Calculated properties

r2SCAN+SOC run on Bi2Sb2SeSTe4, sheet (remark: doubtful: it includes the strain energy of another functional's geometry) finished: formation energy = -0.19 eV per atom
r2SCAN+D3(BJ)-ATM run on orthorhombic Ir5Rh (Amm2, No. 38), substitutional silver impurity at the rhodium site (AgRh), 1 in 6 finished: energy of substitution = 1.38 eV
r2SCAN run on tetragonal Ti2V2GeSi (P4mm, No. 99), neutral missing titanium atom (Va_Ti) (next to 1 Ge and 4 Si), 24-atom cell finished: near-Fermi-level density of states (DOS, window half-width ≈ 0.4 eV) = 0.678 states/eV per atom
r2SCAN+SOC run on VSe5 (Cmcm), sheet, 1 layer finished: total magnetic moment per atom = 0.17 μ_B/atom
HSE06 run on tetragonal Rh8Co(110) (I4/mmm, No. 139), 11.3 Å film (remark: not the ground state) finished: theoretical energy gap = 0.00 eV
r2SCAN run on tetragonal Zr2FePtSb2 (I-42d, No. 122) (remark: doubtful) finished: conduction-band effective mass = 1.95 m₀
PBEsol run on rhombohedral Hg2Zn3Se2Te3(11-20) (R3m, No. 160), 4.3 Å film finished: E_vac − E_CBM = 3.68 eV
AM05 run on hexagonal Ag5Se(10-10) (P-62m, No. 189), 4.4 Å film finished: work function Φ = 3.99 eV
PBEsol run on orthorhombic In2Ga3PAs4 (Imm2, No. 44) (remark: without LO-TO splitting) finished: highest optical phonon frequency at Γ = 322 1/cm
v2-sregTM run on monoclinic Hf3Zr2N4 (C2/m, No. 12), substitutional carbon impurity at the nitrogen site (CN) (next to 5 Hf and 1 Zr), 25% C finished: near-Fermi-level density of states (DOS, window half-width ≈ 0.4 eV) = 0.366 states/eV per atom
OFR2 run on K2P3 (Fmmm) finished: theoretical energy gap between occupied and unoccupied states = 0.833 eV
HSE06 run on orthorhombic HfZr2Tl6Ga3 (Fmmm, No. 69) finished: volume per atom = 21.7 Å³ per atom
BEEF-vdW run on Pd5Sn (Cmme) finished: near-Fermi-level density of states (DOS, window half-width ≈ 0.4 eV) = 0.793 states/eV per atom
r2SCAN run on ZrRuPdGa (I-4m2), neutral Ru-on-Zr antisite, 32-atom cell finished: near-Fermi-level density of states (DOS, window half-width ≈ 0.4 eV) = 0.436 states/eV per atom
N12 run on monoclinic Pt6Ni2Al(001) (C2/m, No. 12), 7.7 Å film finished: work function Φ = 4.95 eV
TM run on tetragonal Ca2Ir2GeSi (P4mm, No. 99), neutral hydrogen in an interstitial position (H_i), 24-atom cell finished: near-Fermi-level density of states (DOS, window half-width ≈ 0.4 eV) = 0.428 states/eV per atom
r2SCAN run on monoclinic PtNi2Ag3O6(010) (C2/m, No. 12), 13.5 Å film finished: mean nearest-neighbor separation = 1.989 Å, film thickness t from the outermost nuclear positions = 11.95 Å, minimum nearest-neighbour distance = 1.910 Å
PBEsol run on LiYbPb, film, in (11-20) orientation,, about 10 Å thick, with Au for the outermost Li finished: work function Φ = 3.98 eV
LDA run on rhombohedral Y2PTe (R3m, No. 160), substitutional lanthanum impurity at the yttrium site (LaY) (3-fold site), 1 in 14 (remark: doubtful: it includes the strain energy of another functional's geometry) finished: energy of substitution = 0.34 eV
optB86b-vdW run on hexagonal MoN (P6_3/mmc, No. 194), substitutional rhodium impurity at the molybdenum site (RhMo) (site 1 of 2), 1 in 16 finished: near-Fermi-level density of states (DOS, window half-width ≈ 0.4 eV) = 0.434 states/eV per atom
HSE06 run on spinel LiAl5O8, neutral oxygen interstitial (O_i), 56-atom cell, from the pure elements (remark: doubtful: it includes the strain energy of another functional's geometry) finished: ΔEf = 3.11 eV
HSE06 run on tetragonal Sc4ZrZn(110) (P4/mmm, No. 123), 6.8 Å film finished: theoretical energy gap = 0.00 eV
rVV10 run on Mg2Cd2AsSe2I (P1) (remark: doubtful: it includes the strain energy of another functional's geometry) finished: formation energy = -0.75 eV per atom
r2SCAN run on orthorhombic Zr2CoSi (Pmc2_1, No. 26), neutral missing zirconium atom (VZr) (next to 4 Co and 3 Si), 32-atom cell finished: near-Fermi-level density of states (DOS, window half-width ≈ 0.4 eV) = 0.850 states/eV per atom